Formula, Symmetry, System, Method, Remark, Result
rock-salt MgO, -, "N on the O site, q = -1, defect density 1×10²⁰ cm⁻³, without phonon-carrier scattering", PBEsol (partly with r²SCAN force constants) + T-matrix and Boltzmann transport, the same calculation in r2SCAN missed its lab check on dopants that give free carriers; the defect's scattering is probably a little low, κL reduction at 300 K 5.6 %; defect-induced thermal resistivity at 300 K 1.1 m K/kW
zinc-blende Ge0.5Si0.5, -, "S on the Ge site, ordered structure, charge state +1, 1 unpaired electron, free-carrier scattering neglected, defect concentration 1 × 10²⁰ cm⁻³", r²SCAN + T-matrix and Boltzmann transport, "this method missed its lab check on dopants that give free carriers; leaves out scattering by the defect's spin or reorientation; rough, as its electronic state depends on the k-points; the real, disordered material conducts heat much less well; its structure depends on the supercell's size", κL reduction at 300 K 62 %; defect-induced thermal resistivity at 300 K 13 m K/kW
alpha-Ga2O3, "R-3c, No. 167", "As on the Ga site, neutral defects, 1 × 10²⁰ cm⁻³, directionally averaged", PBEsol (partly with r²SCAN force constants) + T-matrix and Boltzmann transport, the same calculation in r2SCAN missed its lab check; may not be converged in the phonon mesh, κL reduction at 300 K 7.6 %; defect-induced thermal resistivity at 300 K 5.4 m K/kW
BN, "F-43m, No. 216", "P on the B site, charge q = 0, n_def = 1×10²⁰ cm⁻³", PBEsol (partly with r²SCAN force constants) + T-matrix and Boltzmann transport, "the same calculation in r2SCAN missed its lab check; from a small supercell, whose images affect the defect strongly", κL reduction at 300 K 58 %; defect-induced thermal resistivity at 300 K 1.6 m K/kW
bixbyite In2O3, Ia-3, "Pd on In's site, S6-symmetric In site, charge +1, no free-carrier scattering, 1e20 defects/cm³", HSE06 (partly with r²SCAN force constants) + T-matrix and Boltzmann transport, the same calculation in r2SCAN missed its lab check on dopants that give free carriers; the defect's scattering is probably a little low, κL reduction at 300 K 4.7 %; defect-induced thermal resistivity at 300 K 3.8 m K/kW
3C-SiC, "F-43m, No. 216", "Ir on the C site, q = +1, defect density 1×10²⁰ cm⁻³, without phonon-carrier scattering", r²SCAN + T-matrix and Boltzmann transport, this method missed its lab check on dopants that give free carriers; the defect's scattering is probably a little low, κL reduction at 300 K 67 %; defect-induced thermal resistivity at 300 K 4.1 m K/kW
zinc-blende GaAs, "F-43m, No. 216", "Nb on the Ga site, charge q = 0, 2S = 2, n_def = 1×10²⁰ cm⁻³", PBEsol (partly with r²SCAN force constants) + T-matrix and Boltzmann transport, "the same calculation in r2SCAN missed its lab check; leaves out scattering by the defect's spin or reorientation; from a small supercell, whose images affect the defect strongly", κL reduction at 300 K 30 %; defect-induced thermal resistivity at 300 K 12 m K/kW
w-AlN, -, "In on the Al site, neutral defects, 1 × 10²⁰ cm⁻³, directionally averaged", HSE06 (partly with r²SCAN force constants) + T-matrix and Boltzmann transport, the same calculation in r2SCAN missed its lab check, κL reduction at 300 K 59 %; defect-induced thermal resistivity at 300 K 4.3 m K/kW
AlSb, F-43m, "O on Sb's site, charge -1, O relaxed off the site, no free-carrier scattering, 1e20 defects/cm³", HSE06 (partly with r²SCAN force constants) + T-matrix and Boltzmann transport, the same calculation in r2SCAN missed its lab check on dopants that give free carriers; the defect's scattering is probably a little low, κL reduction at 300 K 82 %; defect-induced thermal resistivity at 300 K 68 m K/kW
cassiterite (SnO2), -, "Sc on the Sn site, charge state -1, free-carrier scattering neglected, defect concentration 1 × 10²⁰ cm⁻³, directionally averaged", PBEsol (partly with r²SCAN force constants) + T-matrix and Boltzmann transport, the same calculation in r2SCAN missed its lab check on dopants that give free carriers; the defect's scattering is probably a little low, κL reduction at 300 K 10 %; defect-induced thermal resistivity at 300 K 3.0 m K/kW
c-Si, -, "substitutional Au impurity, q = +1, defect density 1×10²⁰ cm⁻³, without phonon-carrier scattering", r²SCAN + T-matrix and Boltzmann transport, "this method missed its lab check on dopants that give free carriers; rough, as its electronic state depends on the k-points; rough, as an atom is too loosely held to be harmonic; sensitive to a small gap between the defect's levels", κL reduction at 300 K 83 %; defect-induced thermal resistivity at 300 K 31 m K/kW
diamond-cubic Ge, Fd-3m, "interstitial Si, neutral, 1e20 defects/cm³", r²SCAN + T-matrix and Boltzmann transport, this method missed its lab check, κL reduction at 300 K 51 %; defect-induced thermal resistivity at 300 K 17 m K/kW
α-Al2O3, R-3c, "Si on O's site, charge +4, Si relaxed off the site, like an interstitial beside a vacancy, no free-carrier scattering, 1e20 defects/cm³, averaged over directions", r²SCAN + T-matrix and Boltzmann transport, this method missed its lab check on dopants that give free carriers; the defect's scattering is probably a little low, κL reduction at 300 K 36 %; defect-induced thermal resistivity at 300 K 14 m K/kW
ZnInGaO4, "R3m, No. 160", "F on the O site, orientationally averaged, ordered configuration, Ga1Zn3-coordinated O site, defect charge +1, 1×10²⁰ defects per cm³, scattering by free carriers not included", r²SCAN + T-matrix and Boltzmann transport, "this method missed its lab check on dopants that give free carriers; the defect's scattering is probably a little low; the real, disordered material conducts heat much less well; probably a little high, from the phonon mesh", κL reduction at 300 K 13 %; defect-induced thermal resistivity at 300 K 6.1 m K/kW
zinc-blende AlP, -, "Sn on the P site, q = -1, defect density 1×10²⁰ cm⁻³, without phonon-carrier scattering", HSE06 (partly with r²SCAN force constants) + T-matrix and Boltzmann transport, the same calculation in r2SCAN missed its lab check on dopants that give free carriers; the defect's scattering is probably a little low, κL reduction at 300 K 60 %; defect-induced thermal resistivity at 300 K 14 m K/kW
argutite (GeO2), -, "vacancy on Ge's site, charge state -4, free-carrier scattering neglected, defect concentration 1 × 10²⁰ cm⁻³, directionally averaged", PBEsol (partly with r²SCAN force constants) + T-matrix and Boltzmann transport, the same calculation in r2SCAN missed its lab check on dopants that give free carriers; the defect's scattering is probably a little low; the change in the bonds probably reaches beyond the atoms calculated; a lower structure may have been missed; this charge state may not be the stable one, κL reduction at 300 K 36 %; defect-induced thermal resistivity at 300 K 13 m K/kW
zinc-blende AlAs, F-43m, "F on As's site, charge +2, F relaxed off the site, no free-carrier scattering, 1e20 defects/cm³", r²SCAN + T-matrix and Boltzmann transport, this method missed its lab check on dopants that give free carriers; the defect's scattering is probably a little low, κL reduction at 300 K 74 %; defect-induced thermal resistivity at 300 K 28 m K/kW
C, Fd-3m, "interstitial O, neutral, 1e20 defects/cm³", r²SCAN + T-matrix and Boltzmann transport, "this method missed its lab check; rough, as an atom is too loosely held to be harmonic", κL reduction at 300 K 60 %; defect-induced thermal resistivity at 300 K 0.64 m K/kW
zinc-blende InAs, "F-43m, No. 216", "Te on the As site, q = +1, defect density 1×10²⁰ cm⁻³, without phonon-carrier scattering", HSE06 (partly with r²SCAN force constants) + T-matrix and Boltzmann transport, the same calculation in r2SCAN missed its lab check on dopants that give free carriers; the defect's scattering is probably a little low, κL reduction at 300 K 28 %; defect-induced thermal resistivity at 300 K 14 m K/kW
wurtzite BeO, P63mc, "N on O's site, neutral, 1 unpaired electron, 1e20 defects/cm³, averaged over directions", PBEsol (partly with r²SCAN force constants) + T-matrix and Boltzmann transport, the same calculation in r2SCAN missed its lab check; leaves out scattering by the defect's spin or reorientation, κL reduction at 300 K 49 %; defect-induced thermal resistivity at 300 K 2.6 m K/kW
cubic BAs, "F-43m, No. 216", "Si on the B site, q = +1, defect density 1×10²⁰ cm⁻³, without phonon-carrier scattering", HSE06 (partly with r²SCAN force constants) + T-matrix and Boltzmann transport, the same calculation in r2SCAN missed its lab check on dopants that give free carriers, κL reduction at 300 K 81 %; defect-induced thermal resistivity at 300 K 2.6 m K/kW
wurtzite ZnO, -, "Al on the Zn site, charge state +1, free-carrier scattering neglected, defect concentration 1 × 10²⁰ cm⁻³, directionally averaged", PBEsol (partly with r²SCAN force constants) + T-matrix and Boltzmann transport, the same calculation in r2SCAN missed its lab check on dopants that give free carriers; the defect's scattering is probably a little low, κL reduction at 300 K 16 %; defect-induced thermal resistivity at 300 K 4.2 m K/kW
beta-Si3N4, -, "C on the Si site, charge state -2, off-center C, free-carrier scattering neglected, defect concentration 1×10²⁰ cm⁻³, directionally averaged", PBEsol (partly with r²SCAN force constants) + T-matrix and Boltzmann transport, the same calculation in r2SCAN missed its lab check on dopants that give free carriers; the defect's scattering is probably a little low; this method makes the pure crystal's conductivity far too high; a defect's relative effect may be much too large, κL reduction at 300 K 44 %
baddeleyite-type HfO2, -, "P on the Hf site, charge state +1, off-center P, free-carrier scattering neglected, defect concentration 1×10²⁰ cm⁻³, directionally averaged", HSE06 (partly with r²SCAN force constants) + T-matrix and Boltzmann transport, the same calculation in r2SCAN missed its lab check on dopants that give free carriers; the defect's scattering is probably a little low; the host's anharmonic force constants fit less well than usual, κL reduction at 300 K 33 %; defect-induced thermal resistivity at 300 K 38 m K/kW